At the r2SCAN level, zirconium silicon selenide (ZrSiSe) (P4/nmm) shows an enthalpy of formation of -1.2 eV atom⁻¹.

At the r2SCAN level, KPd₄Se₂ (Cmmm) shows an enthalpy of formation of -0.5 eV atom⁻¹.

According to r2SCAN, Na₂AuBi (Cmcm) has an enthalpy of formation of -0.5 eV atom⁻¹.

At the optB86b-vdW level, LaBeN (Cmcm) shows an enthalpy of formation of -1.1 eV atom⁻¹.

According to r2SCAN, KCa2Si3O8(OH) (P-1) has an enthalpy of formation of -2.9 eV atom⁻¹.

At the r²SCAN+rVV10 level, Sc₁₀Te₁₉ (P4₂/n) shows an enthalpy of formation of -1.1 eV atom⁻¹.

According to r2SCAN, NiAl5 (I4/mcm) has an enthalpy of formation of -0.2 eV atom⁻¹.

At the HSE06 level, jacobsite (manganese ferrite) shows an enthalpy of formation of -1.9 eV atom⁻¹. In the lab, it shows a formation enthalpy of -292.8 kcal/mol (spinel, 298 K, galvanic cell EMF).